Simulation summary

Pd3As (space group I-4), (110) surface, ending in 2 Pd over PdAs by r²SCAN → electron work function 4.80 eV
alpha-Al2O3 (space group R-3c), Cl_{O}–V_{O} complex by HSE06 → transition level ε(3+/2+) measured from the VBM 3.33 eV, transition level ε(3+/2+) measured down from the CBM 4.78 eV, transition level ε(2+/+) measured from the VBM 3.55 eV, transition level ε(2+/+) measured down from the CBM 4.56 eV, transition level ε(+/0) measured from the VBM 6.64 eV, transition level ε(+/0) measured down from the CBM 1.47 eV
Sr3GaN3 (space group P63/m), O_{N} by r2SCAN with HSE06 band edges → transition level ε(+/0) measured from the VBM 1.41 eV, transition level ε(+/0) measured down from the CBM 0.02 eV
Sc2W3Si4 (space group Pnma), neutral W vacancy, site 8d at 0.17 0.62 0.33, W-rich by r²SCAN → ΔE_f 1.65 eV